crystal & space group & system & theory & remark & result \\
\hline
zirconium platinum nickel silicide Zr$_{2}$PtNiSi$_{4}$ & Cmc2$_{1}$, orthorhombic & (001)-plane biaxial strain: +0.75% & PET-MAD-S 1.6 (machine-learned potential) & - & volume 15.9 Å³/atom \\
CoRh$_{6}$Ag intermetallic & P4/mmm, tetragonal & - & PET-OMat-S (machine-learned potential) & not the ground state & bulk modulus 195 GPa \\